Calculated properties

w-aluminium nitride, substitutional Ge on the Al site adjacent to substitutional Li on the Al site, charge +1, spin 1, about C1 symmetry, nucleus: N with 3 Al at 1.89 to 1.90 Å and 1 Li at 2.30 Å, 3.45 Å from the atom with the most spin
functional: PBEsol on HSE06 geometries
remark: the ground state is unsure
isotropic ¹⁴N hyperfine coupling a: 6.48 MHz
axial ¹⁴N hyperfine coupling b (A∥ = a + 2b): 12.4 MHz
quadrupole coupling eQVzz/h of ¹⁴N: 3.79 MHz
net spin on the atom (in its Voronoi cell): 0.549 electrons

c-boron nitride, substitutional Si on the B site adjacent to a N vacancy, charge +1, spin 1/2, about Cs symmetry, nucleus: N with 3 B at 1.55 to 1.58 Å and 1 Si at 1.81 Å, 2.97 Å from the atom with the most spin, mean of 2 alike
functional: DD-PBE0 on HSE06 geometries
isotropic ¹⁴N hyperfine coupling a: 9.89 MHz
axial ¹⁴N hyperfine coupling b (A∥ = a + 2b): 1.41 MHz
quadrupole coupling eQVzz/h of ¹⁴N: -0.83 MHz
net spin on the atom (in its Voronoi cell): 0.024 electrons